With HSE06 hybrid DFT, we obtain for NiTa2S2O4 (Cm) (remark: doubtful: the cell and its end members may not have kept one structure) an energy of mixing from NiTa2O6 and NiTa2S6 in the P42/mnm structure of 104.9 meV/atom.